Simulation summary

Within DFT (r2SCAN), ordered Cs1.5K0.5RuO4 (P-3m1, No. 164) is found to have a ΔE to next VB (same spin) of 0.00 eV.
NiMnO2F2 (P2/c, No. 13) was studied in r2SCAN+U, where its ΔE to next VB (same spin) equals 0.00 eV.
Bi2MnSe4 (Fd-3m, No. 227) was studied in r2SCAN+rVV10, where its ΔE to next VB (same spin) equals 0.00 eV.
Tl3ScPu2Te6 (C2/m, No. 12) was studied in r2SCAN+rVV10, where its ΔE to next VB (same spin) equals 0.06 eV.
Within r2SCAN+rVV10, Rb2NpI4Cl2 (C2/m, No. 12) is found to have a ΔE to next VB (same spin) of 0.11 eV.
Within DFT (r2SCAN), NaAg4F7 (P1, No. 1) is found to have a ΔE to next VB (same spin) of 0.03 eV.
Sr3NiRu2O9 (P-3m1) was studied in r2SCAN+U, where its ΔE to next VB (same spin) equals 0.00 eV.
Within r2SCAN+U, Ra2TaMoO6 (Fm-3m, No. 225) is found to have a ΔE to next VB (same spin) of 0.40 eV.
Within r2SCAN+U, MnCr2V3(PO4)6 (P1, No. 1) is found to have a ΔE to next VB (same spin) of 0.00 eV.
Within r2SCAN+U, Ca4MnFe3Si10O30 (P1, No. 1) is found to have a ΔE to next VB (same spin) of 0.00 eV.
Within r2SCAN+U, TlCdVF6 (Imma, No. 74) is found to have a ΔE to next VB (same spin) of 0.11 eV.
Na3Gd2(BO3)3 (Amm2) was studied in DFT (r2SCAN), where its ΔE to next VB (same spin) equals 0.21 eV.
Within r2SCAN+rVV10, KAg2CeCl8 (P-1, No. 2) is found to have a ΔE to next VB (same spin) of 0.07 eV.
Cs3ScPu2Te6 (C2/m) was studied in r2SCAN+rVV10, where its ΔE to next VB (same spin) equals 0.15 eV.
CuSbBO5 (C2/c, No. 15) was studied in DFT (r2SCAN), where its ΔE to next VB (same spin) equals 0.14 eV.
Tc2O2F3 (C2/c, No. 15) was studied in DFT (r2SCAN), where its ΔE to next VB (same spin) equals 0.00 eV.
LiTlNpCl5 (C2/c) was studied in r2SCAN+rVV10, where its ΔE to next VB (same spin) equals 0.10 eV.
Within r2SCAN+rVV10, C2H8Mn2N2Se2 (Pbca, No. 61) is found to have a ΔE to next VB (same spin) of 0.00 eV.
Within r2SCAN+U, BiMg2FeO6 (R3, No. 146) is found to have a ΔE to next VB (same spin) of 0.08 eV.
AgV2O6 (P-1, No. 2) was studied in DFT (r2SCAN), where its ΔE to next VB (same spin) equals 0.50 eV.
Rb2U2PuTe6 (C2/m, No. 12) was studied in r2SCAN+rVV10, where its ΔE to next VB (same spin) equals 0.11 eV.
Within r2SCAN+rVV10, KGdSiS4 (P2_1, No. 4) is found to have a ΔE to next VB (same spin) of 0.03 eV.
Ba2Ag(BO3)2 (C2/m, No. 12) was studied in DFT (r2SCAN), where its ΔE to next VB (same spin) equals 0.61 eV.
Within r2SCAN+rVV10, K3LiNp2S6 (C2/m) is found to have a ΔE to next VB (same spin) of 0.00 eV.
Co2ThPaO8 (I-4m2) was studied in r2SCAN+U, where its ΔE to next VB (same spin) equals 0.13 eV.
Within r2SCAN+U+rVV10, Sr2MnCl6 (P2_1/c, No. 14) is found to have a ΔE to next VB (same spin) of 0.17 eV.
Within DFT (r2SCAN), Rb2CuAuF6 (I4/mmm, No. 139) is found to have a ΔE to next VB (same spin) of 0.62 eV.
Within r2SCAN+U, RbCaCeCl6 (P-31c) is found to have a ΔE to next VB (same spin) of 0.00 eV and a ΔE to VB top of opposite spin of 2.27 eV.
Li5ReO5 (C2/m) was studied in DFT (r2SCAN), where its ΔE to next VB (same spin) equals 0.06 eV.
SrCoCl4 (I4_1/a, No. 88) was studied in r2SCAN+U+rVV10, where its ΔE to next VB (same spin) equals 0.11 eV.
Sr3Ta2VO9 (P-3m1, No. 164) was studied in r2SCAN+U, where its ΔE to next VB (same spin) equals 0.10 eV.
CdV2O4 (I4_1/a, No. 88) was studied in r2SCAN+U, where its ΔE to next VB (same spin) equals 0.01 eV.